Computed values

Zr$_2$InN MAX phase (10-10) surface by r2SCAN+rVV10 => work function 3.96 eV
B2 MgHg (110) surface by GGA-PBE => work function 4.00 eV
BaIr2Sn2 (I4/mmm), (103) surface by r²SCAN => work function 3.84 eV
CsAc$_2$Ag$_5$Au (0001) surface (P-6m2) by r²SCAN => work function 1.36 eV
Cu3Au-type ZrIr$_3$ (110) surface by GGA-PBE => work function 4.44 eV
CsRh2P2 (I4/mmm), (001) surface by r2SCAN+rVV10 => work function 1.58 eV
Ba$_2$IrPtGa$_2$ (100) surface (P2$_1$) by r2SCAN+rVV10 => work function 3.16 eV
Pt3Ga7 (Im-3m), (111) surface by r²SCAN => work function 4.13 eV
CsCl-type RhZn (211) surface by r²SCAN => work function 4.60 eV
SrNiSn2 (Cmcm), (110) surface, no spin by GGA-PBE => work function 3.10 eV
HfIr$_2$Pt (001) surface (C2/m) by r²SCAN => work function 4.94 eV
Ba$_3$TiTe$_5$ (010) surface (Imm2) by r2SCAN+rVV10 => work function 2.50 eV